DFT (PBEsol) gives MoTa (Cmmm) a density of 14.06 g/cm³, an average nearest-neighbor distance ⟨d_NN⟩ of 2.735 Å, an a-axis lattice constant of 3.197 Å, a cell length b of 4.609 Å, a unit-cell edge length c of 4.439 Å and a mean Ta-site bond distance (CN = 8) of 2.770 Å.
DFT (PBEsol) gives NbWSi4 (P4/mmm) a density of 7.757 g/cm³, an average nearest-neighbor distance ⟨d_NN⟩ of 2.635 Å, an a-axis lattice constant of 3.225 Å, a unit-cell edge length c of 8.010 Å and a mean Nb-site bond distance (CN = 10) of 2.665 Å.
r2SCAN meta-GGA predicts that tantalum monoarsenide (P-62m) has a density of 10.68 g/cm³, an average nearest-neighbor distance ⟨d_NN⟩ of 2.521 Å, an a-axis lattice constant of 6.465 Å, a unit-cell edge length c of 3.298 Å and a mean As-site bond distance (CN = 5) of 2.577 Å.
DFT (PBEsol) predicts that Ti (Fm-3m) has a density of 4.767 g/cm³, an average nearest-neighbor distance ⟨d_NN⟩ of 2.868 Å, an a-axis lattice constant of 4.055 Å and a mean Ti-site bond distance (CN = 12) of 2.868 Å. In experiments on Ti (P63/mmc), the density is 4.5 g/cm³ (wire). In experiments on Ti (fcc, Fm-3m), a = 4.02 Å (film, nanostructure, nanocrystalline, initial growth stage, ion-beam sputtered).
DFT (PBEsol) predicts that zinc telluride (R3m) has a density of 5.734 g/cm³, an average nearest-neighbor distance ⟨d_NN⟩ of 2.627 Å, an a-axis lattice constant of 4.293 Å, a unit-cell edge length c of 10.51 Å and a shortest distance between zinc and a neighbouring atom of 2.627 Å. Experimentally, ZnTe (F-43m) has a density of 5.64 g/cm³ (300 K).
r2SCAN meta-GGA predicts that KS3Br (R3m) has a density of 2.202 g/cm³, an average nearest-neighbor distance ⟨d_NN⟩ of 2.504 Å, an a-axis lattice constant of 7.531 Å, a unit-cell edge length c of 9.912 Å and a mean first-shell distance ⟨R⟩ for the S site of 2.096 Å.
r2SCAN meta-GGA gives Al2Nb (P6/mmm) a density of 5.026 g/cm³, an average nearest-neighbor distance ⟨d_NN⟩ of 2.656 Å, an a-axis lattice constant of 4.462 Å, a unit-cell edge length c of 2.815 Å and a mean Al-site bond distance (CN = 3) of 2.576 Å.
DFT (PBEsol) predicts that C (Fd-3m) (-1% biaxial strain in the (001) plane) has a density of 3.608 g/cm³, an average nearest-neighbor distance ⟨d_NN⟩ of 1.531 Å, a shortest C–X distance (X in the first shell) of 1.531 Å, a distance from C to its farthest first-shell neighbor of 1.531 Å and a strain component in the direction normal to (001) of 0.267 %. In experiments on unstrained C (diamond, Fd-3m), the density is 3.51 g/cm³ (type IIa).